Simulation summary

HfN in Fm-3m, Cl trapped at a vacancy of N, Cl next to 6 Hf and 12 N, including the vacancy's formation, Cl taken from Cl2 gas, removed N referred to the pure element by RPBE on rescaled r2SCAN geometries (remark: not checked against measurements) => dissolution energy neglecting zero-point vibrations 5.10 eV, heat of solution with the ZPE correction calculated in r2SCAN 5.14 eV
trigonal W2C in P-31m, No. 162, Mn_W center, rich limits set by the pure elements or spontaneous vacancies, ignoring other compounds by optB86b-vdW on r2SCAN geometries (remark: not checked against measurements) => defect formation energy of dissolved Mn, W-rich chemical potentials, bulk Mn reference 0.10 eV, defect formation energy of dissolved Mn, C-rich chemical potentials, bulk Mn reference 0.02 eV
cubic RuSi in Pm-3m, No. 221, K_Si center by PBEsol on r2SCAN geometries (remark: not checked against measurements; may not be converged with the cell's size) => K impurity formation energy, referenced to bulk K and bulk Si 4.91 eV
Ge atom inserted into amorphous Si4O5N2, charge +2, Fermi level at mid-gap, mean over cells' lowest sites by r2SCAN+rVV10 on r2SCAN geometries (remark: not checked against measurements; a learned potential made the glass) => solution energy with respect to elemental bulk Ge 2.56 eV, E_sol vs. isolated Ge atom -1.49 eV
interstitial Ca in amorphous SiOCN containing 11% H, charge 0, mean over cells' lowest sites by PBEsol on r2SCAN geometries (remark: not checked against measurements; the glass is a bond-switching model) => solution energy with respect to elemental bulk Ca -1.37 eV, E_sol vs. isolated Ca atom -3.48 eV
Ni2Si in Pnma, Os on Ni's site, the lowest of the inequivalent sites by PBEsol on r2SCAN geometries (remark: not checked against measurements) => Os impurity formation energy, referenced to bulk Os and bulk Ni 0.86 eV
tetragonal TiAl3 in I4/mmm, No. 139, S bound to the Ti vacancy, S next to 3 Ti and 9 Al, one Al atom moved from its own site to a site of Ti, including the vacancy's formation, S taken from S2 gas, removed Ti referred to the pure element by r2SCAN+rVV10 on rescaled r2SCAN geometries (remark: not checked against measurements) => dissolution energy neglecting zero-point vibrations 1.33 eV, heat of solution with the ZPE correction calculated in r2SCAN 1.35 eV
TiSi2 in Cmcm, Mg on Ti's site by PBEsol on r2SCAN geometries (remark: not checked against measurements) => Mg impurity formation energy, referenced to bulk Mg and bulk Ti 3.04 eV
cubic Mo3Si in Pm-3n, No. 223, Pd_Mo center, rich limits set by the pure elements or spontaneous vacancies, ignoring other compounds by RPBE on r2SCAN geometries (remark: not checked against measurements) => defect formation energy of dissolved Pd, Mo-rich chemical potentials, bulk Pd reference 1.37 eV, defect formation energy of dissolved Pd, Si-rich chemical potentials, bulk Pd reference 0.96 eV
cubic W in Pm-3n, No. 223, I_i center, most stable site, I next to 9 W, host W displaced off the lattice sites, I taken from HI with release of H2 by r2SCAN+rVV10 on rescaled r2SCAN geometries (remark: not checked against measurements; the small cell strains the interstitial, raising its energy) => dissolution energy neglecting zero-point vibrations 12.01 eV, heat of solution with the ZPE correction calculated in r2SCAN 12.04 eV
tetragonal Ta4N3 in I4/mmm, No. 139, Ge_Ta center, vacancy-ordered rock-salt structure, the lowest of the inequivalent sites by optB86b-vdW on r2SCAN geometries (remark: not checked against measurements) => Ge impurity formation energy, referenced to bulk Ge and bulk Ta 2.42 eV
one additional Al atom in an sp²-bonded amorphous BN network, charge +3, Fermi level at mid-gap, mean over cells' lowest sites by r²SCAN (remark: not checked against measurements; the glass is a bond-switching model; the glass settled further in some cells; charge or spin leaves the guest in some cells; an electronic state is unsure) => solution energy with respect to elemental bulk Al 1.53 eV, E_sol vs. isolated Al atom -2.06 eV
an extra P atom in amorphous Ta50C25N25, relaxed from the largest voids, mean over sites by RPBE on r2SCAN geometries (remark: not checked against measurements; a learned potential made the glass; the glass settled further at some sites) => solution energy with respect to elemental bulk P 0.42 eV
In atom inserted into amorphous Ta40W35Si25, relaxed from the largest voids, mean over sites by r²SCAN (remark: not checked against measurements; a learned potential made the glass; an estimate, as the glass settled further at some sites) => solution energy with respect to elemental bulk In 2.08 eV
Y atom inserted into amorphous Ru46W28N26, relaxed from the largest voids, mean over sites by r²SCAN (remark: not checked against measurements; a learned potential made the glass; the glass settled further at some sites; an estimate, as the glass settled further at some sites) => solution energy with respect to elemental bulk Y -2.03 eV
hexagonal HfB2 in P6/mmm, No. 191, Ta_i center by r²SCAN (remark: not checked against measurements; may not be converged with the cell's size; it pushes an atom of B off its site) => Ta defect formation energy (reference: elemental bulk Ta) 14.63 eV
hexagonal TaB2 in P6/mmm, No. 191, Na_i center by optB86b-vdW on r2SCAN geometries (remark: not checked against measurements; it pushes an atom of B off its site) => Na defect formation energy (reference: elemental bulk Na) 11.38 eV
TiB2 in P6/mmm, Ir on B's site by PBEsol on r2SCAN geometries (remark: not checked against measurements; may not be converged with the cell's size) => Ir impurity formation energy, referenced to bulk Ir and bulk B 6.59 eV
hexagonal Ta2AlC in P63/mmc, No. 194, vanadium-for-aluminum substitution by RPBE on r2SCAN geometries (remark: not checked against measurements) => V impurity formation energy, referenced to bulk V and bulk Al 0.96 eV
tetragonal Ti2N in P42/mnm, No. 136, Br_i center, most stable site, Br taken from Br2 gas by r2SCAN+rVV10 on rescaled r2SCAN geometries (remark: not checked against measurements) => dissolution energy neglecting zero-point vibrations 3.65 eV, heat of solution with the ZPE correction calculated in r2SCAN 3.68 eV
TaSi2 in P6222, O trapped at a vacancy of Si, O next to 1 Si, including the vacancy's formation, O taken from O2 gas, removed Si referred to the pure element by RPBE on rescaled r2SCAN geometries (remark: not checked against measurements) => dissolution energy neglecting zero-point vibrations 0.57 eV, heat of solution with the ZPE correction calculated in r2SCAN 0.60 eV
an extra In atom in amorphous Ga2O3, charge +1, Fermi level at mid-gap, mean over cells' lowest sites by r2SCAN+rVV10 on r2SCAN geometries (remark: not checked against measurements; a learned potential made the glass; charge or spin leaves the guest in some cells) => solution energy with respect to elemental bulk In -1.51 eV, E_sol vs. isolated In atom -4.15 eV
cubic OsAl in Pm-3m, No. 221, Hf_Al center, rich limits set by the pure elements or spontaneous vacancies, ignoring other compounds by r²SCAN (remark: not checked against measurements) => defect formation energy of dissolved Hf, Os-rich chemical potentials, bulk Hf reference -1.33 eV, defect formation energy of dissolved Hf, Al-rich chemical potentials, bulk Hf reference -0.44 eV
GeS2 in non-crystalline form, one HCl molecule, at one cell's lowest site, centred 3.18 Å from the nearest atom of the undisturbed glass, closest contact H to S 2.30 Å by r2SCAN+rVV10 (remark: not checked against measurements; a learned potential made the glass; for the intact gas, which may also react with the glass) => E_sol (vs. free gas, < 0 if bound) -0.44 eV, zero-point vibrational energy (ZPVE) correction to the solution energy 0.04 eV
tetragonal Nb4N3 in I4/mmm, No. 139, Au_Nb center, the lowest of the inequivalent sites by RPBE on r2SCAN geometries (remark: not checked against measurements) => Au impurity formation energy, referenced to bulk Au and bulk Nb 3.47 eV
hexagonal V2AlC in P63/mmc, No. 194, Ti_i center by PBEsol on r2SCAN geometries (remark: not checked against measurements; it pushes an atom of V off its site) => Ti defect formation energy (reference: elemental bulk Ti) 3.72 eV
cubic ScAl in Pm-3m, No. 221, Pt_Sc center, rich limits set by the pure elements or spontaneous vacancies, ignoring other compounds by PBEsol on r2SCAN geometries (remark: not checked against measurements; may not be converged with the cell's size) => defect formation energy of dissolved Pt, Sc-rich chemical potentials, bulk Pt reference -0.65 eV, defect formation energy of dissolved Pt, Al-rich chemical potentials, bulk Pt reference -1.59 eV
added rhodium atom in borosilicate glass with B:Si = 4:15, charge -1, Fermi level at mid-gap, mean over cells' lowest sites by r2SCAN+rVV10 on r2SCAN geometries (remark: not checked against measurements; the glass is a bond-switching model) => solution energy with respect to elemental bulk Rh 5.02 eV, E_sol vs. isolated Rh atom -0.76 eV
cubic Mo in Im-3m, No. 229, Sb_Mo center by RPBE on r2SCAN geometries (remark: not checked against measurements) => Sb defect formation energy (reference: elemental bulk Sb) 0.81 eV
TaN in P-6m2, Sn on N's site, rich limits set by the pure elements or spontaneous vacancies, ignoring other compounds by PBEsol on r2SCAN geometries (remark: not checked against measurements; may not be converged with the cell's size) => defect formation energy of dissolved Sn, Ta-rich chemical potentials, bulk Sn reference 9.52 eV, defect formation energy of dissolved Sn, N-rich chemical potentials, bulk Sn reference 12.19 eV
tetragonal WSi2 in I4/mmm, No. 139, Cl bound to the Si vacancy, Cl next to 5 W and 5 Si, including the vacancy's formation, Cl taken from Cl2 gas, removed Si referred to the pure element by r²SCAN (remark: not checked against measurements; vacancy energies converge slowly with the cell's size in this crystal) => dissolution energy neglecting zero-point vibrations 4.14 eV, ZPE-corrected solution energy 4.17 eV
one additional Ni atom in an sp²-bonded amorphous BN network, charge 0, mean over cells' lowest sites by r²SCAN (remark: not checked against measurements; the glass is a bond-switching model; the glass settled further in some cells) => solution energy with respect to elemental bulk Ni 1.05 eV, E_sol vs. isolated Ni atom -3.54 eV